Calculated properties

crystal, functional, remark, EHO − E_VBM(bulk) [eV], lowest unoccupied level measured from the bulk CBM [eV]
the Σ17 (334)[1-10] symmetric tilt grain boundary in diamond-cubic Si, r²SCAN, "from thin grains and few k-points, so it can be tenths of an eV off; may depend on the cell's size", -0.03, -0.01
m-HfO2 (-212) twin boundary, r²SCAN, "from thin grains and few k-points, so it can be tenths of an eV off; the two grains' band edges are offset, which narrows the gap; may depend on the cell's size", 0.07, 0.05
Σ59 (553)[1-10] symmetric tilt grain boundary in rock-salt MgO, GGA-PBEsol, "from thin grains and few k-points, so it can be tenths of an eV off; the two grains' band edges are offset, which narrows the gap", 0.67, -0.87